{"compound": "Ca4Hf3TiO12", "space_group": "I4mm", "method": "hybrid DFT (HSE06)", "calculated band gap [eV]": 4.81}
{"compound": "tetragonal Au4Cu3Mg", "space_group": "I4/mmm", "method": "DFT (r2SCAN)", "bulk modulus B [GPa]": 137}
{"compound": "tetragonal AlNd5Se4", "space_group": "I4/m", "method": "r2SCAN+rVV10", "rigidity modulus [GPa]": 41, "Young's modulus [GPa]": 104}
{"compound": "monoclinic Bi2Ba2O5", "space_group": "P2_1/c", "system": "substitutional lithium on the bismuth site", "method": "r2SCAN, against HSE06's band edges", "acceptor level above the VBM [eV]": 1.06}
{"compound": "tetragonal CdBeGe2As4", "space_group": "I-4", "system": "interstitial nickel", "method": "the study of a defect (r2SCAN, against HSE06's band edges)", "energy of formation of the defect with the Fermi energy at the gap centre, in the growth limit that favours it [eV]": 1.63, "formation energy of the interstitial with the Fermi level at midgap, referenced to the pure element [eV]": 1.16}
{"compound": "rhombohedral ZnTbPO", "space_group": "R-3m", "system": "(0001) surface", "method": "r2SCAN+rVV10", "remark": "4f levels left out", "semi-local DFT electron affinity (EA) [eV]": 2.91, "ionisation potential from a semi-local functional [eV]": 4.44}
{"compound": "K4V2O7", "space_group": "C2/m", "method": "DFT (r2SCAN)", "density [g/cm³]": 2.72, "formation energy with respect to competing phases [meV/atom]": -9, "atomization energy per atom [eV/atom]": 4.98}
{"compound": "orthorhombic SnIn2ZnO6", "space_group": "Ibca", "method": "hybrid DFT (HSE06)", "calculated minimum direct band gap [eV]": 2.64, "calculated band gap including spin-orbit coupling [eV]": 2.64}
{"compound": "monoclinic KCsGeS3", "space_group": "C2/m", "system": "neutral vacant sulfur site", "method": "r2SCAN+rVV10", "M_tot(with vacancy) − M_tot(pristine) [μB]": 0.00}
{"compound": "orthorhombic InZn2Zr2", "space_group": "Cmmm", "system": "(111) surface", "method": "DFT (r2SCAN)", "E_vac − EF [eV]": 4.10}
{"compound": "monoclinic Cu2TlTe3", "space_group": "Cc", "system": "(13-3) surface", "method": "r2SCAN+rVV10", "surface formation energy [J/m²]": 0.50}
{"compound": "cubic SnSc3B", "space_group": "Pm-3m", "method": "DFT (r2SCAN)", "bulk modulus B [GPa]": 88}
{"compound": "zircon-type VLuO4", "space_group": "I4_1/amd", "method": "G0W0 from r2SCAN (with r2SCAN's spin-orbit coupling added)", "lowest direct bandgap relative to the fundamental bandgap (one-shot GW with spin-orbit interaction) [eV]": 0.02}
{"compound": "Rb8Na16Sb7PSe32", "space_group": "I-42m", "system": "(100) surface", "method": "DFT (r2SCAN)", "surface formation energy [J/m²]": 0.26}
{"compound": "triclinic Mg7Sb10O18Br8", "space_group": "P-1", "method": "r2SCAN+U+rVV10", "bulk modulus B [GPa]": 31}
{"compound": "trigonal VCa2O3", "space_group": "P-3m1", "method": "r2SCAN+rVV10", "density [g/cm³]": 4.11, "formation energy with respect to competing phases [meV/atom]": 33, "atomization energy per atom [eV/atom]": 5.91}